When an O vacancy with added H near the interface of Hf0.5Zr0.5O2/SiO2 on Si(001) (0.1 Å into the amorphous Hf0.5Zr0.5O2 from interface 2, the first interface of SiO2 with Hf0.5Zr0.5O2) is calculated with HSE06 hybrid DFT (remark: one site in one model; the passivant doesn't stay bonded at the defect; its depth differs with its charge; this method missed its lab check), the isotropic Zr-91 hyperfine coupling of the atom with the most spin (charge state 0) is 25.7 MHz.